Simulation summary

At the RPBE + transition-state theory with r2SCAN vibrations level, RhSi (rhodium silicide) (space group Pnma) (stoichiometric composition) (remark: the same calculation in r2SCAN missed its lab check on diffusion in compounds; a lower path may exist) shows an Ea(Rh, ∥ c, 300 °C) for net transport, non-tracer of 4.83 eV, a log₁₀ of the c-axis Rh diffusivity for net mass transport (not the tracer diffusivity) in cm²/s at 100 °C of -62.3, a log₁₀ of the c-axis Rh diffusivity for net mass transport (not the tracer diffusivity) in cm²/s at 300 °C of -39.6 and a log₁₀ of the c-axis Rh diffusivity for net mass transport (not the tracer diffusivity) in cm²/s at 400 °C of -33.3.
At the PBEsol + transition-state theory with r2SCAN vibrations level, Rh2Si (space group Pnma) (stoichiometric crystal) (remark: the same calculation in r2SCAN missed its lab check on diffusion in compounds; a lower path may exist) shows an activation energy for net-transport (not tracer) diffusion of Rh along the b axis at 300 °C of 2.56 eV, a base-10 logarithm of the net-transport diffusion coefficient of rhodium along [010], as distinct from its tracer value, in cm²/s at 100 °C of -36.0, a base-10 logarithm of the net-transport diffusion coefficient of rhodium along [010], as distinct from its tracer value, in cm²/s at 300 °C of -24.0 and a base-10 logarithm of the net-transport diffusion coefficient of rhodium along [010], as distinct from its tracer value, in cm²/s at 400 °C of -20.6.